Computed values

According to GGA-PBEsol, tetragonal Al4CuNi5 in #123 has an intrinsic resistivity at 300 K of 7 μΩ-cm. At the PET-OMat-S (machine-learned potential) level, Hf3TiC2Si2 in P3m1 shows a bulk elastic modulus of 159 GPa.